Crystal  Case  Method  Remark  Activation energy for molecular desorption from the Arrhenius equation at 250 °C [eV]  log10 of the pre-exponential factor for molecular desorption in s⁻¹ at 250 °C  log10 of the molecular desorption rate constant in s⁻¹ at 150 °C  log10 of the molecular desorption rate constant in s⁻¹ at 250 °C  log10 of the molecular desorption rate constant in s⁻¹ at 350 °C  log10 of the molecular desorption rate constant in s⁻¹ at 450 °C
amorphous SiO₂ with 4.1 OH per 100 Å² of surface  GeCl4 adsorbed, 1.45 nm² cell  transition-state theory on r²SCAN+rVV10  not checked against measurements; one patch of a glass that a learned potential made; the reference surface relaxed to a lower form; the slab has a lower form  0.50  15.9  10.0  11.1  11.9  12.4